tetragonal EuNi4Sb2 (I4/mcm) was studied in HSE06, where its net magnetic moment equals 1.0 μB/atom.
tetragonal AgGdMg2 (I4/mmm) (at 4.5 GPa) was studied in vdW-DF2, where its density of states within about 0.4 eV of the Fermi level equals 1.420 states/eV per atom and its largest spin moment on one atom equals 6.853 μB.
Within PBEsol, AgAlGeS4 (I-4) (+2% uniaxial strain along [001], other dimensions held) is found to have a mean distance to the nearest neighbour of 2.287 Å, a shortest distance from S to its first shell of neighbours of 2.246 Å and a longest distance from S to its first shell of neighbours of 2.502 Å.
monoclinic Ni3Pd4Sn2 (C2/m) was studied in HSE06, where its density of states within about 0.2 eV of the Fermi level equals 0.486 states/eV per atom.
monoclinic ordered BBr1.5I1.5 (Pm) (at 2 GPa) was studied in r2SCAN, where its theoretical smallest direct gap equals 3.344 eV.
Within PBEsol, monoclinic Al6AsB2N4Sb3 (Cm) is found to have a density of states within about 0.4 eV of the Fermi level of 0.196 states/eV per atom.
Within r²SCAN+D3(BJ), orthorhombic HIrS2 (Pmn21) (remark: doubtful) is found to have a reflectance at 589 nm of 39.03 %, a refractive index at 589 nm of 3.070 and an extinction coefficient at 589 nm of 1.891.
Within r²SCANh, tetragonal Cu2NaS4V (P-42m) is found to have a theoretical band gap of 1.8 eV.
orthorhombic AgCuGa3Ni3 (Pmm2) (at 12 GPa) was studied in r2SCAN, where its longest distance from Cu to its first shell of neighbours equals 2.664 Å and its change in volume equals -6.882 %.
Within r2SCAN, tetragonal ordered ScHf0.5Zr0.5Rh6 (I4/mmm) is found to have a density of states within about 0.4 eV of the Fermi level of 0.873 states/eV per atom.
Within PBEsol, hexagonal Al3Hf3PdRh2 (P-62m) (-2% biaxial strain in the (0001) plane) is found to have a theoretical band gap of 0.0 eV.
pyrochlore scandium disilicate (+2.25% shear strain between [001] and [110]) was studied in PBEsol, where its energy relative to the unstrained cell equals 2.024 meV/atom and its shear stress equals 3.192 GPa.
hexagonal PdSbSr (P63/mmc) was studied in rVV10, where its density of states within about 0.2 eV of the Fermi level equals 0.905 states/eV per atom.
triclinic C3MoTaTi2 (P-1) (P-1 order with 60% unlike pairs) was studied in WC, where its density of states within about 0.4 eV of the Fermi level equals 0.420 states/eV per atom.
Within PBEsol, trigonal NiO6SrTe (P312) is found to have an elastic Debye temperature of 439.4 K.
CsNa2AgO2 (I4/mmm) was studied in MACE-MPA-0 (machine-learned potential), where its elastic constant C44 equals 3.13 GPa and its Poisson's ratio (Hill average) equals 0.371.
Within PET-OMat-S (machine-learned potential), orthorhombic GeNi3S4 (Pmm2) is found to have an energy relative to the I-42m order of 28.89 meV/atom.
monoclinic MoO6Sr3 (C2/m) (at 10 GPa) was studied in HSE06, where its longest distance from O to its first shell of neighbours equals 1.898 Å and its change in volume equals -7.300 %.
trigonal CGd2N2O2 (P-3m1) (+1.5% biaxial strain in the (0001) plane) was studied in HSE06, where its net magnetic moment equals 2.0 μB/atom.
trigonal ordered Mg0.125Cd0.5Zn0.375Se (P3m1) was studied in HSE06, where its density equals 5.113 g/cm³, its mean distance to the nearest neighbour equals 2.545 Å, its lattice constant a equals 4.203 Å, its lattice constant c equals 27.64 Å and its mean distance from the Se site to its 4 nearest neighbours equals 2.581 Å.
Zr3NbAl2C2 (P3m1) (on the lattice of Zr3NbIn2C2) was studied in LDA, where its density of states within about 0.2 eV of the Fermi level equals 0.394 states/eV per atom.
Cd6HgTe7 (R3m) was studied in PBEsol (remark: doubtful: the gap is so narrow that the bands may be inverted), where its mean electron effective mass equals 0.03 m_e.
Within PBEsol, tetragonal BiLaS (P4/nmm) (remark: doubtful) is found to have a reflectance at 589 nm of 35.74 %, a refractive index at 589 nm of 2.363 and an extinction coefficient at 589 nm of 1.844.
Within HSE06, trigonal Mn4TiW (P-3m1) is found to have a theoretical band gap of 0.0 eV.